Computed values

With HSE06 on r2SCAN+rVV10 geometries, we obtain for a vacuum-separated HfO<sub>2</sub> (010) slab containing 6 cation planes and constructed from the non-centrosymmetric orthorhombic structure (space group Pca2_1) (polar c axis, 1 O replaced with Cl (2 Cl per O) on each face of a 26 Å² surface cell) (remark: this method missed its lab check; the k-mesh can miss a band edge) an ionization energy (IE) from the bulk VBM to the mean vacuum level of the two faces of 9.70 eV.